Relaxed structures from a DFT study of a free-standing 0.44 nm diameter [0001] nanowire of Pt2Al3 (P-3m1); 5 atoms per repeat

They can include metastable forms, forms that only their symmetry keeps from distorting, and reference structures, such as a clean host or a free molecule. Many lattices were held, and may come from another functional.

A wire (3 Al and 2 Pt atoms), relaxed in PBEsol:
5
Lattice="5.1893 0 0 0 14.4 0 0 -7.2 12.4708" pbc="T F F"
Al 0 4.372 4.897
Pt 0.974 2.421 5.91
Al 3.51 2.421 6.091
Pt 4.215 4.471 7.094
Al 1.679 4.315 7.184

A wire (3 Al and 2 Pt atoms), relaxed in r2SCAN:
5
Lattice="5.1893 0 0 0 14.4 0 0 -7.2 12.4708" pbc="T F F"
Al 0 4.364 4.911
Pt 0.995 2.399 5.877
Al 3.545 2.445 6.116
Pt 4.194 4.511 7.097
Al 1.644 4.281 7.176
